Computed values

When a surface Ni atom (bonded to 3 Si, and to O of the adsorbate; level with the adsorbate-free surface's top heavy atom; one of 2 alike) beside reacted O3 (split into O (on Si) and 2 × O (on Ni and Si)) on clean (010) face of orthorhombic NiSi (Pnma, shortest axis b) (surface coverage 0.89 nm⁻²) is calculated with RPBE ΔSCF on r2SCAN+rVV10 geometries (remark: its lab check passed, but had no case like this; the thin slab distorts; the surface is metastable, as it has a lower form; other products may be lower), the nickel 2p3/2 core-electron binding energy shift (ΔCEBE) from the same level in the substrate is -1.16 eV.